Computed values

isolated Nb atom on pristine W2N(001) (tetragonal, prototype β-Mo2N), no chemical reaction with the support
functional: DFT-PBEsol
remark: the same calculation in r2SCAN+rVV10 missed its lab check; rests on an intact structure that is metastable against reacting with the surface; the program warned about an electronic state; the surface is metastable, as it has a lower form
energy required to remove the adatom from the surface to vacuum as a free atom: 6.41 eV